Computed values

At the r²SCAN+rVV10 level, a surface Al atom (bonded to 5 O, and to C of the adsorbate; 1.4 Å below the adsorbate-free surface's top heavy atom) beside reacted AlMe3 (split into C2H6Al (on Al and O) and CH3 (on Al)) on OH-terminated α-Al2O3(1-102) with terminal and bridging OH densities of 4.1 and 4.1 nm⁻², respectively (adsorption density 0.82 nm⁻²) (remark: other products may be lower) shows a shortest bond length Al-O of 1.91 Å, a longest bond length Al-O of 2.19 Å and a bond length Al-C (to the adsorbate) of 1.99 Å.